Computed values

When the (010) face of orthorhombic Nb$_{2}$AsP (No. 44) (5.1 Å film) is calculated with PBEsol, the workfunction is 4.59 eV. When a neutral P vacancy (next to 6 Hf and 3 Ti) in HfTiP (P31m) (27-atom cell) is calculated with rev-vdW-DF2, the DOS near E$_{F}$ (about ±0.4 eV) is 0.731 states/eV per atom. When orthorhombic Ta$_{4}$TiPt$_{3}$ (No. 65) is calculated with HSE06, the DOS near E$_{F}$ (about ±0.4 eV) is 0.505 states/eV per atom. When the (100) face of tetragonal Mg$_{2}$Cd$_{3}$Se$_{2}$Te$_{3}$ (No. 119) (6.7 Å film) is calculated with PBEsol, the ionization potential (IP) is 5.53 eV. We ran HSE06 on the (100) face of tetragonal Na$_{2}$AgCl$_{3}$ (No. 139) (7.8 Å film) and found that its electron affinity (EA) is 2.38 eV. When a neutral vacant strontium site (next to 3 Pd) in tetragonal Sr$_{8}$Pd$_{5}$Au (No. 82) (28-atom cell, from the pure elements) is calculated with HSE06 (remark: doubtful: it includes the strain energy of another functional's geometry), the E$_{f}$ is 1.33 eV. When a (001) film of Tm (thulium) (about 8 Å thick, with La for the outermost Tm) is calculated with PBEsol+SOC, the theoretical VBM–CBM gap is 0.00 eV. When titanium-site niobium in tetragonal HfTiV$_{2}$Ge$_{2}$ (No. 107) (1 in 5) is calculated with PBEsol, the DOS near E$_{F}$ (about ±0.4 eV) is 0.547 states/eV per atom. We ran MGGAC on rhombohedral Sr$_{2}$RhGa (No. 160) (remark: doubtful) and found that its average Fermi velocity is 4.071 10⁵ m/s. We ran r2SCAN on aluminum-site zinc in tetragonal Ag$_{2}$AlGaTe$_{4}$ (No. 82) (1 in 4) and found that its unit-cell edge length a is 6.325 Å, its unit-cell parameter c is 12.22 Å, its average distance from the impurity site to the 4 nearest atoms is 2.639 Å and its atomic volume change ΔΩ/Ω$_{0}$ is -0.415 %. When monoclinic LaZnAl (No. 12) is calculated with PET-OMat-S (machine-learned potential), the volume per atom is 23.3 A^3/atom. When neutral helium in an interstitial position in monoclinic RbC$_{3}$O$_{3}$ (rubidium rhodizonate) (No. 12) (28-atom cell) is calculated with r2SCAN, the median energy of optical transitions is 1.739 eV. When yttrium-site lanthanum in tetragonal yttrium dicarbide (No. 139) (1 in 8) is calculated with HSE06, the substitutional energy is 0.42 eV. When FeCo4Al5 (P4/mmm) is calculated with r2SCAN, the total magnetic moment per atom is 0.02 μB per atom. We ran rVV10+SOC on cubic Fe$_{3}$As (No. 221) and found that its DOS near E$_{F}$ (about ±0.2 eV) is 1.455 states/eV per atom, its max. atomic spin moment m$_{s}$ is 2.007 μ_B and its highest atom-resolved orbital moment m$_{L}$ in absolute value is 0.051 μ_B. When orthorhombic Bi$_{2}$SnO$_{5}$ (No. 36) is calculated with AM05 (remark: doubtful: it includes the strain energy of another functional's geometry), the E$_{f}$ is -1.20 eV per atom. When a neutral Mo-on-Ir antisite (site 2 of 3) in Mo2CrIr5 (Amm2) (32-atom cell) is calculated with HSEsol, the DOS near E$_{F}$ (about ±0.4 eV) is 0.497 states/eV per atom. When the (11-20) face of rhombohedral InGa$_{3}$AsSb$_{3}$ (No. 160) (10.8 Å film) is calculated with HISS, the theoretical minimum direct energy gap is 1.271 eV. We ran HSE06 on orthorhombic CaPbSn$_{2}$Te$_{2}$S$_{2}$ (No. 74) (remark: doubtful: it includes the strain energy of another functional's geometry) and found that its alloy formation enthalpy from the Imma parent compounds CaPbSn$_{2}$Te$_{4}$ and CaPbSn$_{2}$S$_{4}$ is 88.88 meV/atom. We ran HSE06 on carbon-site nitrogen (next to 3 Ta and 3 V) in rhombohedral TiTa$_{2}$VC$_{3}$ (No. 160) (1 in 12) (remark: doubtful: the average over energy may be far from the value at the Fermi level itself, and can even change the other way) and found that its DOS near E$_{F}$ (about ±0.4 eV) is 0.391 states/eV per atom. We ran r²SCAN+D3(BJ)-ATM+SOC on a neutral Sc vacancy (9-fold site) in Sc3IrGa3 (C2/m) (42-atom cell) and found that its DOS near E$_{F}$ (about ±0.4 eV) is 0.615 states/eV per atom. We ran HSE06 on the (100) face of tetragonal CuIn$_{2}$PSe$_{2}$ (No. 119) (8.2 Å film) and found that its theoretical VBM–CBM gap is 0.91 eV. We ran PBEsol on platinum-site bismuth in L12 PtNi$_{3}$ (No. 221) (1 in 8) and found that its unit-cell edge length a is 3.620 Å, its average distance from the impurity site to the 12 nearest atoms is 2.619 Å and its atomic volume change ΔΩ/Ω$_{0}$ is 1.699 %. When the (100) face of monoclinic Ti$_{2}$V$_{3}$Si$_{4}$ (No. 14) (12.1 Å film) is calculated with PET-OMat-S (machine-learned potential), the specific surface energy is 2.11 J m-2. When the (110) face of orthorhombic ZrO$_{2}$ (zirconium dioxide) (No. 29) (7.3 Å film) is calculated with PBEsol, the ionization potential (IP) is 5.81 eV. When monoclinic Ba$_{3}$Al$_{2}$Bi$_{4}$ (No. 12) is calculated with r2SCAN, the mean bond length at the Al site for 4-fold coordination is 2.857 Å. When the (100) face of tetragonal MnFeCoNi (No. 119) (6.9 Å film) is calculated with HSE06, the DOS near E$_{F}$ (about ±0.2 eV) is 0.259 states/eV per atom, the spin polarization P close to the Fermi level is -21.14 % and the max. atomic spin moment m$_{s}$ is 4.149 μ_B. When gallium-site aluminum in tetragonal InGaWO$_{6}$ (No. 113) (1 in 4) is calculated with r2SCAN, the unit-cell edge length a is 4.675 Å, the unit-cell parameter c is 9.233 Å, the average distance from the impurity site to the 6 nearest atoms is 1.941 Å and the atomic volume change ΔΩ/Ω$_{0}$ is -0.853 %. We ran r2SCAN on the (11-20) surface of Zr2W2C3 (R-3m) (6.3 Å film) and found that its specific surface energy is 3.16 J m-2. We ran PBEsol on Ti substituting for Sn in Cu2ZnSnS4 (I-4) (1 in 5) and found that its theoretical width of the largest electronic gap close to E$_{F}$ is 0.455 eV and its theoretical E$_{gap}$ (HOMO-LUMO) is 0.455 eV. When ZrNiIr (Imma) is calculated with PBEsol, the volume per atom is 15.0 A^3/atom. We ran OFR2 on Co6Al5CdSi3 (P31m) (far pair) and found that its DOS near E$_{F}$ (about ±0.4 eV) is 0.623 states/eV per atom.